DFT results

orthorhombic SnZnCu2S4 (Aem2) by DFT-LDA → electronic DOS in a window of about ±0.4 eV centered on the Fermi energy 0.263 states/eV per atom, relative energy vs. I-42m ordering 78.14 meV atom⁻¹
tetragonal Pd9MoTa2 (P4/mmm), +1.2% biaxial strain in the (001) plane by MVS → electronic DOS in a window of about ±0.4 eV centered on the Fermi energy 0.669 states/eV per atom, spin polarization near EF 38.78 %, maximum site-projected spin moment 2.746 μ_B
V10Cr (C2/m) by r²SCAN → electronic DOS in a window of about ±0.4 eV centered on the Fermi energy 1.478 states/eV per atom, G_VRH 28.13 GPa, Young's modulus (Voigt–Reuss–Hill average) 80.61 GPa, Voigt-Reuss-Hill Poisson ratio ν_VRH 0.433, longitudinal sound velocity vl (polycrystalline) 6.040 km/s, shear sound speed (polycrystalline) 2.082 km/s
tetragonal Al5Mn2Mg (I4/mmm) by DFT-LDA → electronic DOS in a window of about ±0.4 eV centered on the Fermi energy 0.596 states/eV per atom, maximum site-projected spin moment 1.932 μ_B
trigonal Au7PtPd (P-31m) by vdW-DF-cx → electronic DOS in a window of about ±0.4 eV centered on the Fermi energy 0.396 states/eV per atom
Co5RuAl6 (Cmmm) by GGA-PBEsol → electronic DOS in a window of about ±0.4 eV centered on the Fermi energy 0.370 states/eV per atom, G_VRH 131.1 GPa, Young's modulus (Voigt–Reuss–Hill average) 322.2 GPa, Voigt-Reuss-Hill Poisson ratio ν_VRH 0.229, longitudinal sound velocity vl (polycrystalline) 7.487 km/s, shear sound speed (polycrystalline) 4.441 km/s
rhombohedral MoTa4SSe9 (R3m) by rev-vdW-DF2 → electronic DOS in a window of about ±0.4 eV centered on the Fermi energy 0.533 states/eV per atom
cubic PtCoMnMg (F-43m) by BEEF-vdW → electronic DOS in a window of about ±0.4 eV centered on the Fermi energy 0.723 states/eV per atom, spin polarization near EF 11.20 %, maximum site-projected spin moment 3.192 μ_B
orthorhombic Al4Pt2NiRh (Imm2), on the lattice of RhNiCu2Al4 by HSE → electronic DOS in a window of about ±0.4 eV centered on the Fermi energy 0.304 states/eV per atom
tetragonal Zn4AuAgCu6 (I4/mmm) by GGA-PBEsol → electronic DOS in a window of about ±0.4 eV centered on the Fermi energy 0.271 states/eV per atom
trigonal Au3PdKC6N6 (P312) by vdW-DF2 (remark: doubtful: the average over energy may be far from the value at the Fermi level itself, and can even change the other way) → electronic DOS in a window of about ±0.4 eV centered on the Fermi energy 0.330 states/eV per atom
rhombohedral Sn5Se6 (R-3m), +2% biaxial strain in the (0001) plane, other dimensions held by DFT-LDA → electronic DOS in a window of about ±0.4 eV centered on the Fermi energy 0.485 states/eV per atom
Sr3Au2Sn3Pb (P-1), P1 order with 0% unlike pairs by HSEsol → electronic DOS in a window of about ±0.4 eV centered on the Fermi energy 0.334 states/eV per atom
orthorhombic BiAu4In2Sb (Amm2), +0.8% uniaxial strain along [010] by vdW-DF → electronic DOS in a window of about ±0.4 eV centered on the Fermi energy 0.387 states/eV per atom
Ti4SnSe6Te4 (P3m1) by r2SCAN+rVV10 → electronic DOS in a window of about ±0.4 eV centered on the Fermi energy 0.427 states/eV per atom
triclinic Pt4SeS5Te2 (P1) by r2SCAN+SOC → electronic DOS in a window of about ±0.4 eV centered on the Fermi energy 0.205 states/eV per atom
monoclinic Cu2Pt2Zr3Hf5 (Cm), at 1.5 GPa by GGA-PBEsol → electronic DOS in a window of about ±0.4 eV centered on the Fermi energy 0.662 states/eV per atom
CuAl2-type In2Cu (I4/mcm) by OFR2 → electronic DOS in a window of about ±0.4 eV centered on the Fermi energy 0.373 states/eV per atom
trigonal Al10WTi (P312), +1.5% biaxial strain in the (0001) plane by rVV10 → electronic DOS in a window of about ±0.4 eV centered on the Fermi energy 0.513 states/eV per atom
TiCu6Al5 (Cmmm) by GGA-PBEsol → electronic DOS in a window of about ±0.4 eV centered on the Fermi energy 0.434 states/eV per atom
rhombohedral Ge3Bi2Te6 (R3m), +1.5% uniaxial strain along [11-20] by rev-vdW-DF2 → electronic DOS in a window of about ±0.4 eV centered on the Fermi energy 0.220 states/eV per atom
cubic Mn6LuSe8 (Fm-3m), -1% uniaxial strain along [111] by HSE (remark: not the ground state) → electronic DOS in a window of about ±0.4 eV centered on the Fermi energy 0.134 states/eV per atom, spin polarization near EF 86.27 %, maximum site-projected spin moment 4.454 μ_B
trigonal Nb2CN (P-3m1), +1.5% biaxial strain in the (10-10) plane by r²SCAN → electronic DOS in a window of about ±0.4 eV centered on the Fermi energy 0.386 states/eV per atom, strain-induced change in total energy 9.487 meV atom⁻¹, average in-plane normal stress (+ tensile, − compressive) 9.293 GPa
cubic Fe (Fm-3m), spins parallel by HSE → electronic DOS in a window of about ±0.4 eV centered on the Fermi energy 0.483 states/eV per atom, spin polarization near EF -65.52 %, maximum site-projected spin moment 2.743 μ_B [lab value: Fe (γ, Fm-3m): ordered moment 0.7 μB (for Fe, neutron diffraction)]
rhombohedral Cu2Rh6Ca3Ba (R3m), on the lattice of BaCa3Pt6Cu2 by r2SCAN+rVV10 → electronic DOS in a window of about ±0.4 eV centered on the Fermi energy 0.862 states/eV per atom
triclinic NiCoRu2Sr4Si4 (P1) by SG4 → electronic DOS in a window of about ±0.4 eV centered on the Fermi energy 0.622 states/eV per atom
tetragonal Pd9Cr2Zr (P4/mmm) by TASK → electronic DOS in a window of about ±0.4 eV centered on the Fermi energy 0.838 states/eV per atom, spin polarization near EF 40.68 %, maximum site-projected spin moment 3.770 μ_B
trigonal Al2In4N5As (P3m1), on the lattice of In4Ga2N5As by r2SCAN+rVV10 → electronic DOS in a window of about ±0.4 eV centered on the Fermi energy 0.151 states/eV per atom
cubic Ga12W (Im-3) by DFT-LDA → electronic DOS in a window of about ±0.4 eV centered on the Fermi energy 0.321 states/eV per atom
tetragonal Al8Ru2Ni3Rh3 (P4mm) by HSE03+SOC → electronic DOS in a window of about ±0.4 eV centered on the Fermi energy 0.233 states/eV per atom
orthorhombic Bi2Al6Ti15As (Fmmm), on the lattice of Ti15In6Bi2As by HSE → electronic DOS in a window of about ±0.4 eV centered on the Fermi energy 0.558 states/eV per atom
tetragonal GaCo9Sc2 (P4/mmm) by BEEF-vdW → electronic DOS in a window of about ±0.4 eV centered on the Fermi energy 1.288 states/eV per atom, spin polarization near EF -79.65 %, maximum site-projected spin moment 1.669 μ_B